First-principles data

MgPtIn2 (space group Cmcm, no. 63) was studied in r2SCAN meta-GGA, where its unscreened plasma energy of free electrons equals 5.91 eV, its least unscreened plasma energy over polarisations equals 4.74 eV, its lowest plasmon equals 12.42 eV, its plasmonic quality −ε1/ε2 at 633 nm equals 0.11, its sunlight absorbed by an opaque piece equals 34 % and its daylight through a 10 nm film equals 23 %.

Cs2(SH)Cl (space group P4/nmm) was studied in r2SCAN+rVV10, where its field gradient Vzz (H) equals 2.14 ×10²¹ V/m², its field gradient's asymmetry (H) equals 0.00, its quadrupole coupling size (H) equals 0.148 MHz, its highest NQR line (H) equals 0.111 MHz, its field gradient Vzz (S) equals 18.9 ×10²¹ V/m² and its field gradient's asymmetry (S) equals 0.00.

Within r2SCAN meta-GGA, SrSbO2F (space group P2_1/m, no. 11) is found to have an elastic constant (C11) of 44.5 GPa, an elastic constant (C12) of 28.2 GPa, an elastic constant (C13) of 20.9 GPa, an elastic constant (C22) of 120 GPa, an elastic constant (C23) of 28.9 GPa and an elastic constant (C33) of 67.7 GPa.

Within r2SCAN+U+rVV10, VF4 (space group Cmmm, no. 65) is found to have an electrons per atom (filled shells, V 3d) of 2.7, a band centre from the valence band top (filled shells, V 3d) of -3.51 eV, an electrons per atom (filled shells, F 2p) of 5.5 and a band centre from the valence band top (filled shells, F 2p) of -3.62 eV.